Task: estimate the PBEsol result for YBO2S (Cmc2_1, no. 36).
Answer: static dielectric constant 10

Task: estimate the r2SCAN+SOC result for MgZr2In (Fmmm) (remark: doubtful: it includes the strain energy of another functional's geometry).
Answer: energy of mixing from MgZr3 and MgIn3 in the I4/mmm structure -240.1 meV/atom

Q: What does PBEsol give for MgCu2GeTe3Se (Cm, no. 8) (remark: without LO-TO splitting)?
A: The highest zone-center phonon is 271 cm-1.

Q: What does r²SCAN give for TaRhPt2 intermetallic (P4/mmm, no. 123) (remark: without LO-TO splitting)?
A: The highest zone-center phonon is 197 cm-1.

Q: What does MACE-MPA-0 (machine-learned potential) give for AlSb (aluminum antimonide) (P6_3/mmc, no. 194) (+2% equibiaxial strain in (0001), other strain components zero)?
A: The energy relative to the unstrained cell is 6.381 meV/atom and the mean in-plane stress, positive in tension is 2.051 GPa.

Task: estimate the HSE06 result for In2NAs (P3m1, no. 156) ((10-10)-plane biaxial strain: +3%).
Answer: computed band gap 0.0 eV

Q: What does HSE06 give for HfTi3Ge2 (hafnium titanium germanide) (Fmm2, no. 42)?
A: The volume is 17 Å³/atom.

Q: What does r2SCAN+SOC give for TaAg2 intermetallic (Cmcm, no. 63)?
A: The volume is 17 Å³/atom.

Q: What does HSE06 give for AuNi2Zn intermetallic (I-4m2, no. 119)?
A: The density of states within about 0.2 eV of the Fermi level is 0.450 states/eV per atom and the mean Fermi velocity is 5.487 10⁵ m/s.

Q: What does MACE-MPA-0 (machine-learned potential) give for Ti4SiGe3Te4 (I-42m)?
A: The volume is 19 Å³/atom.

Task: estimate the r²SCAN result for LaZnSi (lanthanum zinc silicide) (I4_1md, no. 109).
Answer: resistivity from phonons at 300 K (in the basal plane) 157.1 μΩ cm, resistivity from phonons at 300 K (along c) 160.2 μΩ cm, electron-phonon coupling constant λ 1.577 and electrons' mean free path at 300 K 1.862 nm

Q: What does optB88-vdW give for NaIrF6 (R-3) (remark: doubtful: it includes the strain energy of another functional's geometry)?
A: The formation energy is -2.0 eV/atom.